Calculated properties

Compound  System  Functional  Remark  Bond dissociation energy at 0 K [eV]
gas-phase dissociation BHMe → BMe + H  -  PBE0-D3(BJ)//ωB97X-D3(BJ)  not checked against measurements  3.32
gas-phase dissociation Rh(acac)2 → Rh(acac) + acac  acac: acetylacetonato  ωB97M-V//ωB97X-D3(BJ)  not checked against measurements; a ground state's spin is unsure; spin-contaminated  3.94
gas-phase dissociation SnH3(OMe) → SnH3 + OCH3  -  PBE0-D3(BJ)//ωB97X-D3(BJ)  not checked against measurements  3.06
gas-phase dissociation SiF3(NEt2) → SiF2(NEt2) + F  -  ωB97M-V//ωB97X-D3(BJ)  not checked against measurements  7.02
gas-phase dissociation SiBr(OMe)2 → SiBr(OMe) + OCH3  -  PBE0-D3(BJ)//ωB97X-D3(BJ)  not checked against measurements  2.83
MoCl(NH2) → Mo(NH2) + Cl (gas phase)  -  B2GP-PLYP-D3(BJ)//ωB97X-D3(BJ)  not checked against measurements; a structure keeps a stray imaginary mode  4.50
gas-phase dissociation YCl3(NHMe2) → YCl2(NHMe2) + Cl  -  r2SCAN-D4//ωB97X-D3(BJ)  not checked against measurements  5.69
LaCl3(C2H4) → LaCl2(C2H4) + Cl (gas phase)  -  r2SCAN-D4//ωB97X-D3(BJ)  not checked against measurements  4.62
the gas-phase dissociation TiCl3(NEt2) → TiCl2(NEt2) + Cl  -  B2GP-PLYP-D3(BJ)//ωB97X-D3(BJ)  not checked against measurements  4.39
Ga(OH)3 → Ga(OH)2 + OH (gas phase)  -  ωB97M-V//ωB97X-D3(BJ)  not checked against measurements  4.29
WCl3(OH) → WCl2(OH) + Cl (gas phase)  -  r2SCAN-D4//ωB97X-D3(BJ)  not checked against measurements  3.91
BCl2(NH2) → BCl(NH2) + Cl (gas phase)  -  B2GP-PLYP-D3(BJ)//ωB97X-D3(BJ)  not checked against measurements  5.10